Within dielectric-dependent PBE0, an amorphous Ti0.9B0.1O1.19N0.51/GaN stack (remark: a learned potential made the glass) is found to have a calculated dielectric film band gap (Eg) of 3.294 eV.